Simulation summary

| formula | space group | case | theory | remark | density of electronic states g(E) within roughly 0.2 eV on either side of the Fermi level [states/eV per atom] | average band velocity magnitude at EF [10⁵ m/s] | energy difference ΔE with respect to the unstrained lattice [meV per atom] | uniaxial stress σ (positive in tension) [GPa] |
|---|---|---|---|---|---|---|---|---|
| MnFe | P4/mmm | ε = +2.4% along [001], all other strain components zero | r2SCAN meta-GGA | doubtful | 1.455 | 3.238 | 7.637 | 10.23 |